Computed values

LDA gives TiPbS₃ (P4mm, #99) (remark: doubtful: it relaxed to a cell whose proportions differ from the given one's by over 8%) a theoretical energy gap of 0.00 eV.